Calculated properties

[r2SCAN] Zr₅Sn₃N (space group P6₃/mcm, #193): net spin moment = 0.0 μ_B/atom
[r2SCAN] anti-post-perovskite V₃PN: net spin moment = 0.0 μ_B/atom
[r2SCAN] LaCH (space group C2/m, #12): net spin moment = 0.0 μ_B/atom
[r2SCAN+rVV10] NaCu₂S₂ (space group P4₂/m, #84): net spin moment = 0.0 μ_B/atom